DFT results

Calculations on La2AgBi [P4/mmm] with DFT (PBEsol) yield a DOS within ~0.4 eV of EF of 0.880 states/eV per atom.
Calculations on Ti3Cu3S8 [R-3m] with HSE06 hybrid DFT yield a computed band gap of 0.00 eV.